Calculations on a hydrogen–aluminum defect pair (H_i–Al_Hf) in monoclinic HfO2 (charge -1, spin 1/2, about C1 symmetry, nucleus: H with 1 O at 0.97 Å and 1 Hf at 2.56 Å, part of the defect, 2.56 Å from the atom with the most spin) with PBEsol on HSE06 geometries (remark: this charge is never the stable one) yield an isotropic ¹H hyperfine coupling a of 2.52 MHz, an axial ¹H hyperfine coupling b (A∥ = a + 2b) of 1.54 MHz and a net spin on the atom (in its Voronoi cell) of 0.007 electrons.
Calculations on F on O's site next to interstitial H in α-quartz SiO2 (P3221) (charge -1, spin 1/2, about C1 symmetry, nucleus: H with 2 Si at 1.63 to 1.82 Å, part of the defect, 1.82 Å from the atom with the most spin) with r2SCAN on HSE06 geometries (remark: this charge is never the stable one) yield an isotropic ¹H hyperfine coupling a of 410 MHz, an axial ¹H hyperfine coupling b (A∥ = a + 2b) of 3.01 MHz and a net spin on the atom (in its Voronoi cell) of 0.232 electrons.
Calculations on interstitial H next to interstitial H in alpha-Al2O3 (R-3c) (charge +1, spin 1/2, about C1 symmetry, nucleus: H with 1 O at 1.06 Å and 1 H at 1.14 Å, part of the defect, 1.14 Å from the atom with the most spin) with r2SCAN on HSE06 geometries (remark: this charge is never the stable one) yield an isotropic ¹H hyperfine coupling a of 65.2 MHz, an axial ¹H hyperfine coupling b (A∥ = a + 2b) of 46.6 MHz and a net spin on the atom (in its Voronoi cell) of 0.083 electrons.
With r2SCAN on HSE06 geometries, we obtain for P on Si's site next to interstitial H in Si2N2O (Cmc21) (charge +1, spin 1/2, about C1 symmetry, nucleus: H with 2 O at 2.40 to 2.44 Å and 2 N at 2.52 to 2.54 Å, part of the defect and with the most spin) (remark: this charge is never the stable one) an isotropic ¹H hyperfine coupling a of 1411 MHz, an axial ¹H hyperfine coupling b (A∥ = a + 2b) of 0.70 MHz and a net spin on the atom (in its Voronoi cell) of 0.839 electrons.
Calculations on a vacancy of B next to interstitial H in h-BN (P63/mmc) (at the measured lattice, charge 0, spin 1, about C2v symmetry, nucleus: H with 1 N at 1.02 Å, part of the defect, 1.96 Å from the atom with the most spin) with r2SCAN on HSE06 geometries yield an isotropic ¹H hyperfine coupling a of -6.87 MHz, an axial ¹H hyperfine coupling b (A∥ = a + 2b) of 10.3 MHz and a net spin on the atom (in its Voronoi cell) of 0.084 electrons.